Computed values

We ran r2SCAN on Ga7B3 (space group Im-3) and found that its net magnetization is 0.0 μB/atom.
We ran r²SCAN+rVV10 on Al2MoTe4 (space group No. 166) (remark: the magnetic order is undecided) and found that its net magnetization is 0.0 μB/atom.
When PdInF5 (space group No. 4) is calculated with r2SCAN, the net magnetization is 0.0 μB/atom.
When Sr7Bi8Ru6O42 (space group No. 143) is calculated with r2SCAN, the net magnetization is 0.0 μB/atom.
We ran r2SCAN on MgScNb2N5 (space group No. 8) and found that its net magnetization is 0.0 μB/atom.
We ran r²SCAN+U on MnSn2O6 (space group P42/mnm) and found that its net magnetization is 0.3 μB/atom.
When Cr4B (space group Cmcm) is calculated with r2SCAN, the net magnetization is 0.0 μB/atom.
We ran r2SCAN on Cr15Ga (space group No. 221) and found that its net magnetization is 0.2 μB/atom.
We ran r2SCAN on NbP (space group I41md) and found that its net magnetization is 0.0 μB/atom.
When LaAs (space group No. 63) is calculated with r2SCAN, the net magnetization is 0.0 μB/atom.
When Ni8Pt3Zn (space group No. 123) is calculated with PBEsol (remark: the magnetic order is undecided), the net magnetization is 0.4 μB/atom.
We ran r2SCAN on Zr2WN4 (space group No. 194) (remark: the magnetic order is undecided) and found that its net magnetization is 0.0 μB/atom.
We ran r²SCAN+rVV10 on La2WO5(O2) (space group No. 143) and found that its net magnetization is 0.0 μB/atom.
We ran r²SCAN+rVV10 on CsPb2BSe4 (space group No. 146) and found that its net magnetization is 0.0 μB/atom.
When FeCo3Rh4Si4 (space group No. 6) is calculated with r2SCAN, the net magnetization is 0.6 μB/atom.
We ran r2SCAN on MgBeZrSiN4 (space group Pc) and found that its net magnetization is 0.0 μB/atom.